Calculated properties

* ScNiZn4 [P-6m2]: WC near-Fermi-level density of states (DOS, window half-width ≈ 0.2 eV) 0.519 states/eV per atom
* alpha-Sr2VO4 [I4/mmm]: AM05 near-Fermi-level density of states (DOS, window half-width ≈ 0.2 eV) 0.325 states/eV per atom, spin polarization near the Fermi level 82.02 %, largest atomic spin magnetic moment 0.748 μB
* yttrium carbide Y3C [R-3c, rhombohedral]: vdW-DF-cx near-Fermi-level density of states (DOS, window half-width ≈ 0.2 eV) 1.377 states/eV per atom
* TiNbAlC [P-3m1]: PBEsol near-Fermi-level density of states (DOS, window half-width ≈ 0.2 eV) 0.302 states/eV per atom
* rubidium potassium selenide RbKSe6 [C2/m, monoclinic]: PBEsol near-Fermi-level density of states (DOS, window half-width ≈ 0.2 eV) 0.801 states/eV per atom
* niobium monoxide [Pm-3m, cubic], +2% biaxial strain in the (110) plane: LDA near-Fermi-level density of states (DOS, window half-width ≈ 0.2 eV) 0.404 states/eV per atom, ΔE vs. the undeformed cell 14.58 meV atom⁻¹, mean in-plane stress σ_∥ (positive = tensile) 9.751 GPa
* phi-AgIn2 [I4/mcm, tetragonal], -3% biaxial strain in the (001) plane: TASK near-Fermi-level density of states (DOS, window half-width ≈ 0.2 eV) 0.339 states/eV per atom
* LaPtAs [I41md]: HSE06 near-Fermi-level density of states (DOS, window half-width ≈ 0.2 eV) 0.328 states/eV per atom, Hill-averaged shear modulus G_H 44.31 GPa, E_Hill 117.8 GPa, c11 174.7 GPa, c12 75.70 GPa, c13 81.24 GPa
* Ta-Mo-Ir compound Ta2MoIr [P4/mmm, tetragonal], on the lattice of Ta2MoCo: vdW-DF-cx near-Fermi-level density of states (DOS, window half-width ≈ 0.2 eV) 0.603 states/eV per atom, average v_F 4.915 10⁵ m/s
* Ag-Cu-Sn compound AgCu2Sn4 [R-3m, rhombohedral]: HSE06 (remark: doubtful) near-Fermi-level density of states (DOS, window half-width ≈ 0.2 eV) 0.350 states/eV per atom
* W-Ni-Zn compound WNi3Zn2 [P4/mmm, tetragonal]: HSE06 near-Fermi-level density of states (DOS, window half-width ≈ 0.2 eV) 0.388 states/eV per atom, Hill-averaged shear modulus G_H 90.26 GPa, E_Hill 232.9 GPa, c11 340.8 GPa, c12 102.4 GPa, c13 141.3 GPa
* titanium iron boride Ti2FeB6 [R-3m, rhombohedral]: r2SCAN near-Fermi-level density of states (DOS, window half-width ≈ 0.2 eV) 0.317 states/eV per atom, spin polarization near the Fermi level 48.35 %, largest atomic spin magnetic moment 3.169 μB
* 4H-silver [P63/mmc, hexagonal]: WC near-Fermi-level density of states (DOS, window half-width ≈ 0.2 eV) 0.280 states/eV per atom, average v_F 13.44 10⁵ m/s
* Fe-Al compound Fe5Al3 [Im-3m, cubic]: LDA near-Fermi-level density of states (DOS, window half-width ≈ 0.2 eV) 0.950 states/eV per atom, spin polarization near the Fermi level -38.02 %, largest atomic spin magnetic moment 2.002 μB
* zirconium dialuminide [P6/mmm, hexagonal]: HSE06 near-Fermi-level density of states (DOS, window half-width ≈ 0.2 eV) 0.315 states/eV per atom, average v_F 7.702 10⁵ m/s
* Ba2ZnCu [P4/mmm]: rev-vdW-DF2 near-Fermi-level density of states (DOS, window half-width ≈ 0.2 eV) 1.095 states/eV per atom